DFT results

Ta_Hf point defect close to the interface of amorphous HfO2 on amorphous SiO2, 0.1 Å from interface 2 in a-HfO2, coordinated by 7 O; HISS (remark: one site in one model; shallow levels aren't counted; includes a wider rearrangement of the stack); stable charge with the Fermi level at the VBM of amorphous HfO2 1 e; stable charge with the Fermi level at the CBM of amorphous HfO2 -3 e
Al_Hf point defect close to the interface of amorphous HfO2 on amorphous Al2O3, 1.1 Å from interface 2 in a-HfO2, coordinated by 6 O; TASK (remark: one site in one model; shallow levels aren't counted); stable charge with the Fermi level at the VBM of amorphous HfO2 0.00 e; stable charge with the Fermi level at the CBM of amorphous HfO2 -1 e